Computed values

Within PBE-D3, Zn ZIF with Cl at position 2 and F at 4 and 5 is found to have an optical index n of 1.358, a static dielectric constant of 2.13 and a density (calc.) of 1.38 g/cm3.
Within r2SCAN, of the electrons alone, cubic Ra2SrTeO6 (Fm-3m) is found to have a real part of the refractive index of 1.918 and an optical birefringence of 0.000.
rhombohedral LaYAl2O6 (R32) was studied in r2SCAN, of the electrons alone, at long wavelengths, where its real part of the refractive index equals 2.040 and its optical birefringence equals 0.033.
Within r2SCAN, of the electrons alone, at long wavelengths, M-type lutetium tantalate (C2/c) is found to have a real part of the refractive index of 2.099 and an optical birefringence of 0.121.